Calculated properties

r2SCAN gives Al2AsSb in Pm an energy of formation of -0.4 eV per atom.
r2SCAN gives a neutral missing lanthanum atom (V_La) (site 2 of 2) in La2NaNbO6 in R3 (simulation box of 30 atoms) a net spin moment of the cell of 3 μB and a largest spin moment on one atom of 0.689 μB.